Ni2SiO4 in Fd-3m, u: 6.0, double counting: following, bands: r2scan, kelvin: 600 | r²SCAN+DMFT at 600 K with U = 6 eV | magnetic ions' share of the states at the poorer edge of the gap by DMFT, taken as 0 if there is no gap or a wide band sets it: 57 %
ScMnSn2 in Pbam | r²SCAN | energy of formation: -0.39 eV per atom
tetragonal Hf<sub>2</sub>N (hafnium nitride) in P4<sub>2</sub>/mnm, (110) surface plane | r²SCAN | surface energy: 2.39 J/m²
SrSi6N8 in Imm2 | r²SCAN+rVV10 | density: 3.49 g/cm³ | energy above competing phases: -2 meV/atom | cohesive energy: 5.97 eV/atom